DFT results

tetragonal ThPt2 (I4/mmm); DFT-r2SCAN; shear modulus of elasticity: 66.5 GPa; Young's modulus E: 175 GPa; Poisson ratio (ν): 0.32; mass density: 16.4 g/cm^3; bulk modulus: 159 GPa; universal elastic anisotropy index: 0.03
monoclinic K2PbS2 (P21/c); r²SCAN+rVV10; electron effective mass m*: 0.76 m₀